DFT results

* BaMnPF (P4/nmm, #129), (100) slab, d_slab = 3.9 Å: HSE06 hybrid DFT computed energy gap 0.00 eV
* In3Ga4As7 (R3, #146): PBE0-1/3 computed max. energy gap near EF 2.207 eV, computed energy gap between occupied and unoccupied states 2.207 eV
* FePd8Cu2 (C2/m, #12): HSE12s (remark: doubtful: the cells may be in different spin or electronic states, so their differences needn't come from the stated change) electronic density of states near the Fermi level (within about 0.4 eV) 0.354 states/eV per atom, spin polarization near the Fermi level -49.41 %, maximum site-projected spin moment 4.066 μB
* ZrSnS4 (C2/m), sheet, 2 layers: r2SCAN+D3(BJ) ionization energy 6.96 eV
* Sc2InAl2N5 (Imm2, #44), neutral aluminum-site vacancy (site 2 of 2), calculated in a cell of 50 atoms: LC-ωPBE (remark: doubtful) computed max. energy gap near EF 4.277 eV
* Ca2SnO4 (Pbam), Mo substituting for Ca, 1 in 8: r2SCAN meta-GGA (remark: doubtful: the result may have an error that comes from the set-up or the analysis) ⟨d⟩ from the doped site to its 7 NNs 2.332 angstrom
* Ga4AlAsSb4 (Cm, #8), (010) slab, d_slab = 4.3 Å: HSE06 hybrid DFT mean distance to the closest neighbouring atom 2.533 angstrom, separation of the film's two opposite outermost atomic planes 2.883 angstrom, shortest interatomic contact 2.401 angstrom
* Ti2Si (P63/mmc), (10-10) surface, 15.2 Å film: r2SCAN+rVV10 surface energy γ 2.72 J/m2
* AgAuGa2Se4 (I-4, #82), cadmium at the gallium position (site 1 of 2), 1/10 substitution: r2SCAN+rVV10 energy of substitution 0.72 eV
* Mo5Ag2 (I4/mmm, #139), indium at the silver position, 1/10 substitution: HSE12s (remark: doubtful: the cells may differ in a second way, such as a distortion that only some of them made, so their differences needn't come from the stated change) electronic density of states near the Fermi level (within about 0.4 eV) 0.488 states/eV per atom
* WTi3Mo2C6 (C2/m, #12), (110) slab, d_slab = 8.6 Å: r2SCAN+SOC work function Φ 3.91 eV
* CoPt3Cu2 (Pmm2, #25), (110) slab, d_slab = 6.5 Å: HSE06 hybrid DFT computed energy gap 0.00 eV
* GaAl6P2As5 (R3m, #160), neutral arsenic-site vacancy (site 1 of 5), calculated in a cell of 42 atoms: r2SCAN+D3(BJ) (remark: doubtful: the moment doesn't fit the electron count, so bands are partly filled on this k-mesh) net spin magnetization integrated over the cell 0.875 μB, maximum site-projected spin moment 0.098 μB
* CdCN2 (R-3m), Fe substituting for Cd, 1 in 13: HSE06 hybrid DFT computed energy gap between occupied and unoccupied states 3.030 eV, net spin magnetization integrated over the cell 4 μB, maximum site-projected spin moment 3.663 μB
* CdIn8 (I4/mmm, #139): DFT-LDA computed energy gap 0.00 eV
* TiHf2TaSe8 (P2/m, #10), tellurium at the selenium position (site 2 of 4), 1/16 substitution: r2SCAN+rVV10+SOC (remark: doubtful: it includes the strain energy of another functional's geometry) energy of substitution 0.70 eV
* SrMg3Cu (P21/m), (001) surface, 13.7 Å film: GGA-PBEsol work function Φ 3.68 eV
* Sb4O5Br2 (P21/c, #14), neutral bromine-site vacancy, calculated in a cell of 44 atoms: r2SCAN+D3(BJ) net spin magnetization integrated over the cell 1 μB, maximum site-projected spin moment 0.146 μB
* ScZr8 (I4/mmm, #139): MACE-MPA-0 (machine-learned potential) V/N 23.3 Å³/atom
* NiCu2 (P-3m1, #164), (10-11) slab, d_slab = 10.2 Å: HSE12s computed energy gap 0.00 eV
* 4H-zinc monosulfide (P63mc, #186), bismuth at the sulfur position (site 2 of 2), 1/16 substitution: SCAN+rVV10 (remark: doubtful) net spin magnetization integrated over the cell 0.042 μB, maximum site-projected spin moment 0.011 μB
* Pb3S2Se (Immm, #71), (100) slab, d_slab = 8.4 Å: SG4 CBM depth below vacuum 3.20 eV
* SrCaNiZn (R3m, #160), (11-20) slab, d_slab = 6.3 Å: MACE-MPA-0 (machine-learned potential) surface energy γ 0.61 J/m2
* MgAu5Ag2 (C2/m, #12), zinc at the magnesium position, 1/4 substitution: HSE06 hybrid DFT electronic density of states near the Fermi level (within about 0.4 eV) 0.237 states/eV per atom